First-principles data

the (01-1) Mo1 O5 S1 surface (P-1) (S termination above O, from the bulk band edges) was studied in r2SCAN+U, where its E_vac − E_VBM equals 6.0 eV.
Within DFT (r2SCAN), the (010) Ag2 Hg1 O4 Si1 surface (Fmm2) (half a plane of Ag termination above O) is found to have an outward relaxation of surface Ag atoms relative to the slab center of -0.75 Å.